Formula & Symmetry & System & Method & Remark & Result \\
\hline
Ag8In3(110) & C2/m & 3.7 Å film & PBEsol & - & mean density of states in a window of roughly ±0.2 eV centred on EF 0.419 states/eV per atom \\
V2Ni13(100) & P-1 & 8.5 Å film & PBEsol & - & mean density of states in a window of roughly ±0.2 eV centred on EF 1.401 states/eV per atom \\
TiMnIrZn & F-43m & (110) surface, 8.5 Å film & PBEsol & - & mean density of states in a window of roughly ±0.2 eV centred on EF 0.750 states/eV per atom; spin polarisation of the electronic states near the Fermi level -43.71 %; maximum site-projected spin moment 3.466 μB \\
AgCu2 & I4/mmm & - & rev-vdW-DF2 & - & mean density of states in a window of roughly ±0.2 eV centred on EF 0.286 states/eV per atom; mean Fermi velocity ⟨vF⟩ 10.39 10⁵ m/s \\
Rh3Cu(100) & I4/mmm & 3.7 Å film & HSE06 & - & mean density of states in a window of roughly ±0.2 eV centred on EF 0.959 states/eV per atom \\
Ru3Ir2Ni & P3m1 & - & r2SCAN+rVV10 & - & mean density of states in a window of roughly ±0.2 eV centred on EF 1.013 states/eV per atom \\
BaFe2Si2 & I4/mmm & - & PBEsol & - & mean density of states in a window of roughly ±0.2 eV centred on EF 0.793 states/eV per atom \\
Ag8Cu & P-31m & - & HSE06 & - & mean density of states in a window of roughly ±0.2 eV centred on EF 0.208 states/eV per atom \\
La2AlSi & P2_1/m & - & TM & - & mean density of states in a window of roughly ±0.2 eV centred on EF 0.926 states/eV per atom \\
Cu2RhSe4(001) & P2/m & 11.4 Å film & HSE06 & - & mean density of states in a window of roughly ±0.2 eV centred on EF 0.267 states/eV per atom \\
NbMo2Al8(100) & C2/m & 9.1 Å film & r2SCAN+D3(BJ)-ATM+SOC & - & mean density of states in a window of roughly ±0.2 eV centred on EF 0.493 states/eV per atom \\
Ti2Mo3Si4(010) & P2_1/c & 13.2 Å film & r2SCAN+SOC & - & mean density of states in a window of roughly ±0.2 eV centred on EF 0.613 states/eV per atom \\
YAgSn & - & film, in (10-10) orientation,, about 8 Å thick, with Au for the outermost Ag & HSE06 & - & mean density of states in a window of roughly ±0.2 eV centred on EF 0.328 states/eV per atom \\
Zr2In(11-20) & P6_3/mmc & 10.0 Å film & LDA & - & mean density of states in a window of roughly ±0.2 eV centred on EF 1.287 states/eV per atom \\
CaCu4Zn4 & - & film, in (101) orientation,, about 11 Å thick (on the ordered crystal's own axes) & HSE06 & - & mean density of states in a window of roughly ±0.2 eV centred on EF 0.331 states/eV per atom \\
BaAuAgGe2(100) & I-4m2 & 6.9 Å film & HSE06 & - & mean density of states in a window of roughly ±0.2 eV centred on EF 0.400 states/eV per atom \\
SrLa2Cu6 & P6/mmm & - & PBEsol & - & mean density of states in a window of roughly ±0.2 eV centred on EF 0.620 states/eV per atom; shear modulus (VRH average) 19.67 GPa; E_Hill 53.77 GPa; c11 106.6 GPa; c12 72.26 GPa; c13 51.06 GPa \\
Cs2KNiF6 & Fm-3m & - & r2SCAN & doubtful: the run may have ended in a false, metastable or unconverged electronic or spin state & mean density of states in a window of roughly ±0.2 eV centred on EF 0.917 states/eV per atom; spin polarisation of the electronic states near the Fermi level -77.75 %; maximum site-projected spin moment 2.183 μB \\
Ir3CuZn4(100) & I4/mmm & 8.4 Å film & PBEsol & - & mean density of states in a window of roughly ±0.2 eV centred on EF 0.549 states/eV per atom \\
NbMo & - & film, in (110) orientation,, about 9 Å thick & PBEsol & - & mean density of states in a window of roughly ±0.2 eV centred on EF 0.924 states/eV per atom \\
Fe9Ge(010) & C2/m & 7.9 Å film & r2SCAN & - & mean density of states in a window of roughly ±0.2 eV centred on EF 0.679 states/eV per atom; spin polarisation of the electronic states near the Fermi level -45.03 %; maximum site-projected spin moment 2.995 μB \\
SrMg2Rh(001) & Cmcm & 12.0 Å film & HSE06 & - & mean density of states in a window of roughly ±0.2 eV centred on EF 0.363 states/eV per atom \\
cerium dicarbide (CeC2) & - & film, in (110) orientation,, about 10 Å thick, with Sr for the outermost Ce & r2SCAN & - & mean density of states in a window of roughly ±0.2 eV centred on EF 0.427 states/eV per atom; spin polarisation of the electronic states near the Fermi level 52.25 %; maximum site-projected spin moment 0.762 μB \\
full-Heusler HfNi2Sn & Fm-3m & (110) surface, 6.6 Å film & PBEsol & - & mean density of states in a window of roughly ±0.2 eV centred on EF 0.812 states/eV per atom \\